orthorhombic Hf₅ZrAuSn in Pmm2, No. 25 by DFT-r2SCAN -> theoretical density 12.89 g cm⁻³, average nearest-neighbour interatomic distance 2.799 Å, lattice constant a 5.510 Å, b-axis length 5.523 Å, unit cell dimension c 5.500 Å, Zr–neighbour distance averaged over the 14 closest atoms 3.205 Å
monoclinic AsSeF in P2₁/m, No. 11 by r²SCAN+D3(BJ) -> theoretical density 4.442 g cm⁻³, average nearest-neighbour interatomic distance 1.990 Å, lattice constant a 4.731 Å, b-axis length 3.485 Å, unit cell dimension c 7.865 Å, cell angle beta (conventional cell) 94.52 deg
monoclinic KNaYScS₄ in P2/m, No. 10 by DFT-r2SCAN -> theoretical density 2.884 g cm⁻³, average nearest-neighbour interatomic distance 2.757 Å, lattice constant a 6.780 Å, b-axis length 3.918 Å, unit cell dimension c 7.386 Å, cell angle beta (conventional cell) 108.0 deg
orthorhombic Pt₂AlGe in Pmc2₁, No. 26 by DFT-PBEsol -> theoretical density 12.89 g cm⁻³, average nearest-neighbour interatomic distance 2.498 Å, lattice constant a 3.662 Å, b-axis length 6.177 Å, unit cell dimension c 5.579 Å, Ge–neighbour distance averaged over the 6 closest atoms 2.563 Å
BaSiTeO6 in P-6c2 by DFT-r2SCAN -> theoretical density 5.156 g cm⁻³, average nearest-neighbour interatomic distance 1.917 Å, lattice constant a 4.980 Å, unit cell dimension c 11.66 Å, average Si-site bond length (6 nearest neighbors) 1.805 Å
orthorhombic ordered KLiSe₀.₅S₀.₅ in Imma, No. 74 by DFT-PBEsol -> theoretical density 2.504 g cm⁻³, average nearest-neighbour interatomic distance 2.764 Å, lattice constant a 6.174 Å, b-axis length 6.189 Å, unit cell dimension c 14.10 Å, Se–neighbour distance averaged over the 4 closest atoms 2.623 Å
cubic AgIBr₆ in Fm3̄m, No. 225 by DFT-r2SCAN -> theoretical density 3.706 g cm⁻³, average nearest-neighbour interatomic distance 2.712 Å, lattice constant a 10.86 Å, average distance from the Br site to its first coordination shell 2.711 Å
hexagonal TbCu₂Al₃ in P6/mmm, No. 191 by DFT-PBEsol -> theoretical density 6.245 g cm⁻³, average nearest-neighbour interatomic distance 2.615 Å, lattice constant a 5.290 Å, unit cell dimension c 4.026 Å, average Tb-site bond length (18 nearest neighbors) 3.234 Å
monoclinic ordered Pb₂SnSe₀.₅S₀.₅Te₂ in C2, No. 5 by DFT-HSE06 -> theoretical density 7.339 g cm⁻³, average nearest-neighbour interatomic distance 3.032 Å, lattice constant a 7.740 Å, b-axis length 13.55 Å, unit cell dimension c 7.739 Å, cell angle beta (conventional cell) 109.8 deg
hexagonal SnMoS₂Te₂ in P6̄m2, No. 187 by r²SCAN+rVV10 -> theoretical density 6.165 g cm⁻³, average nearest-neighbour interatomic distance 2.669 Å, lattice constant a 3.564 Å, unit cell dimension c 13.07 Å, average Sn-site bond length (6 nearest neighbors) 2.612 Å
cubic ordered Mg₀.₂₅Zn₁.₇₅Ge in P4̄3m, No. 215 by DFT-r2SCAN -> theoretical density 5.920 g cm⁻³, average nearest-neighbour interatomic distance 2.587 Å, lattice constant a 6.006 Å, Mg–neighbour distance averaged over the 4 closest atoms 2.644 Å, Zn–neighbour distance averaged over the 4 closest atoms 2.595 Å
tetragonal LaCoSn₅ in P4/mmm, No. 123 by DFT-PBEsol -> theoretical density 8.084 g cm⁻³, average nearest-neighbour interatomic distance 2.869 Å, lattice constant a 4.594 Å, unit cell dimension c 7.702 Å, average distance from the Sn site to its first coordination shell 3.039 Å
orthorhombic TaWAl in Fmm2, No. 42 by DFT-r2SCAN -> theoretical density 13.21 g cm⁻³, average nearest-neighbour interatomic distance 2.733 Å, lattice constant a 4.760 Å, b-axis length 14.28 Å, unit cell dimension c 8.695 Å, average Ta-site bond length (14 nearest neighbors) 2.965 Å
rhombohedral AsRhF₆ in R3̄, No. 148 by DFT-PBEsol -> theoretical density 4.590 g cm⁻³, average nearest-neighbour interatomic distance 1.988 Å, lattice constant a 5.121 Å, unit cell dimension c 13.94 Å, average As-site bond length (6 nearest neighbors) 2.035 Å
AgInTeSe in I212121 by DFT-r2SCAN -> theoretical density 5.750 g cm⁻³, average nearest-neighbour interatomic distance 2.684 Å, lattice constant a 6.288 Å, b-axis length 6.400 Å, unit cell dimension c 12.32 Å, Te–neighbour distance averaged over the 4 closest atoms 2.790 Å
cubic Rb₃WS₄ in I4̄3m, No. 217 by DFT-r2SCAN -> theoretical density 3.674 g cm⁻³, average nearest-neighbour interatomic distance 2.627 Å, lattice constant a 8.010 Å, Rb–neighbour distance averaged over the 4 closest atoms 3.271 Å